[DFT (r2SCAN)] amorphous indium gallium zinc oxide with an atomic ratio of In:Ga:Zn = 3:1:2, O atom (bonded to 2 In, 1 Ga and 1 Zn; 2.95 Å from the defect) at interstitial H (charge -1; as a hydroxyl; nearest metals Zn at 2.2 Å, In at 2.4 Å, In at 2.6 Å, In at 2.7 Å and Ga at 3.0 Å) (remark: such values missed their lab check; a learned potential made the glass; metals trap two of the electrons, and in HSE06 such forms are almost never as stable as charge +1): electric quadrupole coupling constant C_Q of the O-17 nucleus = 3.32 MHz, electric field gradient asymmetry parameter = 0.78
[r2SCAN+rVV10] HfI4/OH:4H-SiC(0001), with each top-layer Si bonded to a single OH, molecularly adsorbed at 1.02 per nm² (remark: an idealized termination): surface preparation energy (distortion to the adsorption geometry) = 1.49 eV, E_def(adsorbate) = 3.44 eV, adsorbate-surface interaction energy E_int at the adsorbed geometry = -5.73 eV, Ec^nl contribution to E_ads = -0.80 eV, zero-point energy change upon adsorption (ΔZPE) = 0.02 eV, largest harmonic wavenumber of the adsorbed species = 169 cm^-1
[ωB97M-V//r2SCAN+rVV10] β-Si3N4(0001) with 6.0 × 10^14 cm⁻² NH2 and 6.0 × 10^14 cm⁻² NH, etch step (*N)2(*NH)SiF + H2O(g) → (*N)2SiF(OH)···*NH2 (H2O adding across the Si-N back bond (to *NH)), simulation cell with a 1.50 nm² cross-section parallel to the surface (remark: not checked against measurements): adsorption energy before reaction (negative if bound) = -0.42 eV, E(product) − E(separated reactants) = 0.64 eV
[RPBE//rev-vdW-DF2] atomic H on C2H5-precovered Ru(0001) (5.9 C2H5/nm²), 1.02 nm² of surface per periodic cell (remark: the same calculation in rev-vdW-DF2 missed its lab check on clean surfaces): E_f [reference species: H2(g)] = -0.46 eV, weakening of adsorption relative to the clean surface (positive if weaker) = 0.01 eV
[r2SCAN ΔSCF on HSE06 geometries] GaN with Si3N4 films on its polar faces, Si atom (bonded to 4 N at 1.69 to 1.80 Å; 2.0 Å into the amorphous Si3N4 from the interface at the N face (000-1) of GaN) in a stack (remark: atoms' shifts narrowly missed their lab check; one small model of the interface; the frozen core made Si's shifts 12% too large in test molecules): Si 2p core-electron binding energy shift (ΔCEBE), with the a-Si3N4 interior average set to zero = -0.16 eV
[r2SCAN-D4//ωB97X-D3(BJ)] gaseous AlMe2(OH), name: hydroxodimethylaluminium (remark: not checked against measurements): VIE = 9.51 eV, first adiabatic ionization energy = 8.92 eV
[LAK + defect scattering theory] titanium monosilicide (TiSi) in No. 62, interstitial O atom (O(i)) (remark: not checked against measurements; only the initial slope, as a whole at.% may add far less): direction-averaged residual resistivity per atomic percent in the dilute limit = 43.9 μΩ cm per at.%
[rev-vdW-DF2//r2SCAN+rVV10] dimer-reconstructed Si(100)-(2×1) surface with each dimer atom capped by one F, etch step F2(g) → F (on a further Si) + F (on the site's own Si and its neighbour Si), with the surface's Si-Si parted (the first reaction of F2 near the Si-O back bond of (*O)(*Si)(*SiF)SiF; O inserted in one of its back bonds), simulation cell with a 1.18 nm² cross-section parallel to the surface (remark: r2SCAN+rVV10 missed its lab check on barriers; another bond may react more easily): E(TS) − E(adsorbed state) = 0.00 eV, transition-state energy relative to the separated reactants = -0.11 eV, activation energy of the reverse reaction = 6.39 eV, Ea,overall (largest rise from any state to a later one) = 0.00 eV